Simulation summary

r2SCAN+rVV10 predicts that trigonal Co2AlSi2 (01-11)/tetragonal InGaSb2 (100) [zincblende (110)] has a minimum interfacial distance of 2.24 Å and an interface dipole Δ of 0.0802 eV.

r2SCAN+rVV10 predicts that Im-3m W(111) on Cmc21 Ca3Ti2O7(100) has a minimum interfacial distance of 1.95 Å and an interface dipole Δ of 2.64 eV.

r2SCAN+rVV10 gives I4/mcm Ta2B(001) on Fm-3m NiO(100) a minimum interfacial distance of 2.11 Å and an interface dipole Δ of 1.54 eV.

r2SCAN+rVV10 predicts that tetragonal ZnGa2Se4 (001)/cubic C (100), fit 2 has a minimum interfacial distance of 1.95 Å.

r2SCAN+rVV10 gives cubic RhSi (100)/orthorhombic GeSe (100) a minimum interfacial distance of 2.42 Å and an interface dipole Δ of 0.286 eV.

r2SCAN+rVV10 gives B2 HoMg (100)/orthorhombic Sb2S3 (100) a minimum interfacial distance of 2.41 Å and an interface dipole Δ of -1.76 eV.

r2SCAN+rVV10 predicts that Fm-3m Ag(100) on P42/nmc ZrO2(001) has a minimum interfacial distance of 2.30 Å and an interface dipole Δ of 0.119 eV.

r2SCAN+rVV10 predicts that hexagonal Sr (0001)/monoclinic Nb2O5 (100) has a minimum interfacial distance of 2.35 Å and an interface dipole Δ of -2.09 eV.

r2SCAN+rVV10 gives Fm-3m Al(110) on Pm-3m Ca3BiN(110) a minimum interfacial distance of 1.90 Å and an interface dipole Δ of 2.82 eV.

r2SCAN+rVV10 predicts that Cmcm Y3Ge4(001) on Pnma Sr2Sn(001) has a minimum interfacial distance of 2.60 Å and an interface dipole Δ of 1.69 eV.

r2SCAN+rVV10 gives cubic NbN (100)/tetragonal ZnGa2Te4 (001) a minimum interfacial distance of 2.66 Å and an interface dipole Δ of -1.30 eV.

r2SCAN+rVV10 predicts that I41/amd Zr9S2(001) on I4/mmm Ca2ZnN2(001) has a minimum interfacial distance of 2.03 Å and an interface dipole Δ of 2.31 eV.